First-principles data

## InAlNSb (space group #156), uniaxially strained by +2% along [0001]
PET-OMat-S (machine-learned potential) results
lowest optical phonon at the zone centre (negative if imaginary): 58.94 cm⁻¹

## Na2TaNbO6 (space group #148)
HSE06@PBE results
theoretical band gap: 4.23 eV